B3LYP-D4/C-PCM gives the aqueous cleavage of the Zr-O bond of Zr(OH)3-OZr(OH)3 (a cluster model of ZrO2) by oxalic acid (3 further explicit waters, etchant at 1 mol/L, a path on which the metal first binds the new group) (remark: this method missed its lab check; the metal has fewer neighbors than in many solids, so may react far more easily than its film; the metal may hold too few waters; ωB97M-V's barriers on metals are below measured ones; forms with a further bridge, which can be much lower, were left out) an increase in Gibbs energy at 25 °C across the pair of points setting the barrier in ωB97M-V of 46.6 kJ/mol.
B3LYP-D4/C-PCM gives the aqueous cleavage of the Si-O bond of SiH(CH3)2-OSiH3 (a cluster model of a silylated oxide or low-k film) by HF (3 further explicit waters, etchant at 1 mol/L, associative path) (remark: this method missed its lab check) an increase in Gibbs energy at 25 °C across the pair of points setting the barrier in ωB97M-V of 94.7 kJ/mol.
B3LYP-D4/C-PCM gives the aqueous cleavage of the Ge-O bond of Ge(OGeH3)(OH)2-OGeH3 (a cluster model of GeO2) by H2O2 (keeping its O-O bond) (3 further explicit waters, etchant at 1 mol/L, associative path) (remark: this method missed its lab check) an increase in Gibbs energy at 25 °C across the pair of points setting the barrier in ωB97M-V of 53.5 kJ/mol.
B3LYP-D4/C-PCM gives In-O bond breaking by OH⁻(aq) in In2O3 modeled as an InCl2(H2O)-OIn(OH)2(H2O) cluster (hydrolysis in 1 M etchant with 3 extra explicit solvent waters) (remark: this method missed its lab check; the metal has fewer neighbors than in many solids, so may react far more easily than its film; the metal may hold too few waters; ωB97M-V's barriers on metals are below measured ones; forms with a further bridge, which can be much lower, were left out) an increase in Gibbs energy at 25 °C across the pair of points setting the barrier in ωB97M-V of 26.7 kJ/mol.